First-principles data

- amorphous SiO2 with 4.1 OH per nm², reaction [C8H17O3P]H* + RuO4 → [C8H17O3P]ORuO2(OH)* at a full inhibitor layer of octylphosphonic acid (bound by OctPO3H2 + OH* → PC8H18O3* + H2O; 4.1 per nm²), less one molecule per cell,, 1.45 nm² cell, gas at 10 Pa: transition-state theory on r²SCAN+rVV10 (remark: not checked against measurements; an unconfirmed saddle; one patch of a glass that a learned potential made; the reference layer relaxed to a lower form; the slab has a lower form; with estimated vibrations) log10 of the net rate per site in s⁻¹, ignoring competing reactions (150 °C) -7.5, log10 of the net rate per site in s⁻¹, ignoring competing reactions (250 °C) -5.9, log10 of the net rate per site in s⁻¹, ignoring competing reactions (350 °C) -4.9